Calculated properties

Within GLLB-SC, ordered Ge₀.₁Si₀.₉ (space group I4̄) (remark: doubtful) is found to have an electron effective mass of 0.27 m₀.
ordered Sn₀.₂₅Si₀.₇₅ (space group Pmn2₁) ([010], [100] shear strain component = +3.6%) was studied in HSE06, where its calculated E_g equals 0.70 eV.
InSe (space group R3m) ((0001) plane strained biaxially by +1.5%) was studied in PBE+D3(BJ), where its lattice constant a equals 4.087 angstrom, its lattice constant c equals 24.51 angstrom, its ρ equals 5.446 g/cm³, its average nearest-neighbor distance equals 2.669 angstrom, its minimum distance from Se to its nearest neighbors equals 2.669 angstrom and its maximum first-shell bond length around selenium equals 2.670 angstrom. As measured, unstrained InSe (rhombohedral, R3m) has a density of 5.59 g/cm³. As measured, unstrained InSe (γ, R3m) has a = 4.002, c = 24.961 Å (single crystal).
Within PBE+D3(BJ), Mo₃ReS₆Se₂ (space group P3m1) ((0001) plane strained biaxially by +3%) is found to have a lattice strain Δd/d_0 of the (0001) planes of -1.650 %.
Within GFN1-xTB (tight binding), 4H-Ge (space group P6₃/mmc) ((101̄0) plane strained biaxially by +0.75%) (remark: without LO-TO splitting) is found to have a highest Γ-point phonon frequency of 226 cm^-1. In the lab, unstrained Ge (diamond, Fd-3m) shows a highest zone-centre phonon of 300.7 cm⁻¹ (single crystal, 298 K, Raman scattering).
Within PBE+D3, a sheet of AuCl (+1% biaxial strain in its plane) is found to have a CBM depth below vacuum of 3.49 eV.
SiNbCN (space group P4/mmm) was studied in MACE-MPA-0 (machine-learned potential), where its E_f equals -0.04 eV per atom.
Within LDA, zinc-blende ZnS (space group F-43m) (-2.4% biaxial strain in the (001) plane) is found to have a calculated direct band gap of 2.139 eV. As measured, unstrained ZnS (zincblende, F-43m) has a band gap of 3.54 eV (300 K, direct).
Within PBEsol, ordered RbCaCl₂.₅Br₀.₅ (space group Cmmm) (lattice parameters set to Cs₂Ca₂Cl₅Br values) is found to have a lowest ω_opt(Γ) (< 0 if imaginary) of -39.56 cm^-1.
Within r2SCAN, Sr5NiCr4O14 (space group C2/m) is found to have a magnetic moment per atom of 0.42 μ_B/atom.
WO₃ (space group P4̄2₁m) was studied in PBE, where its lattice constant a equals 7.654 angstrom, its lattice constant c equals 3.919 angstrom, its ρ equals 6.708 g/cm³, its average nearest-neighbor distance equals 1.810 angstrom and its minimum W–neighbor distance d_min equals 1.789 angstrom. Measurements on WO3 (P21/c) find a density of 7.16 g/cm³.
Within PBEsol+D3(BJ), Zn4SSe2Te (space group P3m1) (+2.4% biaxial strain in the (0001) plane, other dimensions held) is found to have a harmonic average of the effective mass of holes over crystal directions of 0.264 m₀, an E(ε) − E(0) of 10.82 meV/atom and a mean biaxial stress (tension positive) of 3.436 GPa.
ScInAl₂As₄ (space group P4/mmm) was studied in r2SCAN, where its average volume per atom equals 20.2 Å3/atom.
ordered Sn₀.₃₇₅Si₀.₆₂₅ (space group P4̄3m) (under an applied pressure of 2 GPa) was studied in GFN1-xTB (tight binding), where its average volume per atom equals 24.9 Å3/atom.
GeInSbSe₄ (space group R3m) (lattice parameters set to GeBiSbSe₄ values) was studied in vdW-DF-C09, where its calculated E_g equals 0.00 eV.
InSbSeTe₂ (space group Imm2) was studied in PBE, where its average volume per atom equals 30.9 Å3/atom.